Computed values

one-shot HSE06 on r2SCAN+rVV10 orbitals and geometries predicts that a Pca2_1 Hf0.5Zr0.5O2 (100) slab in vacuum (6 cation layers) (polar axis c, Hf and Zr in alternate planes, 1×2 cell, bare, doped with 2 N for O and 1 O vacancy per 51 Å² cell, dopants in the second cation layer at the face with the lower vacuum level before doping) (remark: the same calculation in r2SCAN+rVV10 missed its lab check; the doped film is only metastable with the dopants in the middle) has an E_seg relative to the film center (negative favors segregation) of -0.241 eV per N.